Simulation summary

With r²SCAN, we obtain for cubic Laves phase TaCo2 (remark: doubtful: it includes the strain energy of another functional's geometry) a formation energy of -0.1 eV per atom.
With PET-OMat-S (machine-learned potential), we obtain for 15R-silicon carbide ((0001) in-plane biaxial strain of -0.5%) an energy relative to the unstrained cell of 0.957 meV/atom and a mean in-plane stress, positive in tension of -2.958 GPa.
With PBE, we obtain for Pb2ZrNbO6 (space group P4/mmm, no. 123) ([001] axis strained by -2.25%, remaining dimensions unchanged) a density of states within about 0.2 eV of the Fermi level of 0.361 states/eV per atom and a uniaxial stress, positive in tension of -7.378 GPa.
Calculations on Mo2AlNi (space group Pmm2, no. 25) (at p = 8 GPa) with PBE yield a density of states at the Fermi level of 1.112 states/eV per atom and a mean Fermi velocity of 2.328 10⁵ m/s.
Calculations on a sheet of NbSnTe4 with WC (remark: doubtful: it includes the strain energy of another functional's geometry) yield a formation energy of -0.2 eV per atom.
Calculations on LuV10Mn2 (space group Cmcm, no. 63) with PBE yield a magnetic moment of 0.0 μB per atom.
With PBE, we obtain for semi-Heusler copper manganese antimonide (remark: not the ground state) a magnetic moment of 1.5 μB per atom.
Calculations on potassium niobium oxide (KNbO3) (space group Amm2, no. 38) ((100) in-plane biaxial strain of -2.25%) with PBEsol yield a lattice constant a of 4.004 Å, a lattice constant b of 5.551 Å, a lattice constant c of 5.568 Å, a density of 4.830 g/cm³, a mean distance to the nearest neighbour of 2.097 Å and a shortest distance from O to its first shell of neighbours of 1.913 Å. When KNbO3 (perovskite, Amm2) is measured, a = 4.007 Å (on the paper's own axes). When unstrained KNbO3 (distorted perovskite, Amm2) is measured, the density is 4.62 g/cm³.